First-principles data

DFT (r2SCAN) run on amorphous InGaZnO4 of low density (4.75 g/cm³), Zn atom (bonded to 4 O; 3.24 Å from the defect) at interstitial H (charge -1; as H on metal; nearest metals In at 1.7 Å, Zn at 3.2 Å, Ga at 3.4 Å, Ga at 3.7 Å and Zn at 3.8 Å) (remark: such values missed their lab check; a learned potential made the glass; usually not the lowest form at this charge) finished: ⁶⁷Zn C_Q = 31.4 MHz, asymmetry parameter of the nuclear quadrupole interaction = 0.49